Task: estimate the r2SCAN meta-GGA result for an In atom (bonded to 5 O; 2.94 Å from the defect) at interstitial H (charge -1; as H on metal; nearest metals Zn at 1.6 Å, Zn at 1.8 Å, Zn at 2.9 Å, In at 2.9 Å and In at 3.1 Å) in non-crystalline In-Zn oxide of metal composition In:Zn = 2:1 (remark: not checked against measurements; a learned potential made the glass; usually not the lowest form at this charge; without the cell's charged background, about 0.2 eV higher per unit of positive charge; with the core hole its sign may differ).
Answer: initial-state contribution to the In 1s binding energy shift from the average over In atoms in the defect-free film -0.42 eV and initial-state chemical shift of the In 1s XPS binding energy from the same atom's defect-free value -0.01 eV

Task: estimate the r2SCAN meta-GGA result for an In atom (bonded to 5 O; 3.83 Å from the defect) at an O vacancy (charge +2; the missing O was bonded to 4 In; nearest metals In at 2.1 Å, In at 2.4 Å, In at 2.6 Å, In at 3.1 Å and In at 3.1 Å) in non-crystalline In-Zn oxide of metal composition In:Zn = 5:1 (remark: not checked against measurements; a learned potential made the glass; without the cell's charged background, about 0.2 eV higher per unit of positive charge; with the core hole its sign may differ).
Answer: initial-state contribution to the In 1s binding energy shift from the average over In atoms in the defect-free film 0.28 eV and initial-state chemical shift of the In 1s XPS binding energy from the same atom's defect-free value 0.08 eV

Task: estimate the r2SCAN meta-GGA result for an In atom (bonded to 5 O; 3.83 Å from the defect) at interstitial H (charge -1; as a hydroxyl; nearest metals In at 2.1 Å, In at 2.4 Å, In at 2.4 Å, In at 2.7 Å and In at 2.8 Å) in non-crystalline In-Ga oxide of metal composition In:Ga = 2:1 (remark: not checked against measurements; a learned potential made the glass; the structure isn't a minimum in HSE06; it may ionize in a larger cell; metals trap two of the electrons, and in HSE06 such forms are almost never as stable as charge +1; without the cell's charged background, about 0.2 eV higher per unit of positive charge; with the core hole its sign may differ).
Answer: initial-state contribution to the In 1s binding energy shift from the average over In atoms in the defect-free film 0.22 eV and initial-state chemical shift of the In 1s XPS binding energy from the same atom's defect-free value 0.12 eV